Calculated properties

InSc5 [Cm] by r2SCAN meta-GGA → average volume per atom 24.0 Å3/atom
AlAm2H7 [C2/c] by r2SCAN meta-GGA → average volume per atom 10.7 Å3/atom
ErHoNCl3 [C2/m] by r2SCAN+rVV10 → average volume per atom 21.6 Å3/atom
Na2PmAcTe4 [P2/m] by r2SCAN+rVV10 → average volume per atom 34.4 Å3/atom
SrBa3Br8 [I4/mmm] by r2SCAN+rVV10 → average volume per atom 36.4 Å3/atom
Sr2PtAu [P4/mmm] by r2SCAN meta-GGA → average volume per atom 26.1 Å3/atom
SnAu6Sb [I4/mmm] by r2SCAN meta-GGA → average volume per atom 19.5 Å3/atom
Zn3Ni2Ca3 [Pnma] by r2SCAN meta-GGA → average volume per atom 20.3 Å3/atom
Ni2ScCaGe2 [P-3m1] by r2SCAN meta-GGA → average volume per atom 17.4 Å3/atom
Zn3Pt13 [Amm2] by r2SCAN meta-GGA → average volume per atom 14.9 Å3/atom
Ca3Ni2P3 [Cmcm] by r2SCAN meta-GGA → average volume per atom 18.5 Å3/atom
AuTi2O [Cmcm] by r2SCAN meta-GGA → average volume per atom 13.3 Å3/atom